First-principles data

We ran rev-vdW-DF2 with spin-orbit coupling on a bilayer of α-In2Se3-type In2S3 (fourfold side up) on α-In2Se3-type In2S3 (fourfold side down) in AbBcA BaCcB stacking (under a vertical pressure of 8 GPa, sites lettered from the bottom, anions in capitals) (remark: not checked against measurements; a layer's own planes slip at some shifts, so it may keep its form only by symmetry) and found that its mean electrostatic potential at the upper layer's atoms minus the lower's is 28.4 mV.

When an antiparallel bilayer of CdI2-type ZnCl2 in AbC AcB stacking (sites lettered from the bottom, anions in capitals) is calculated with rev-vdW-DF2 with spin-orbit coupling (remark: not checked against measurements), the mean electrostatic potential at the upper layer's atoms minus the lower's is 1.9 mV.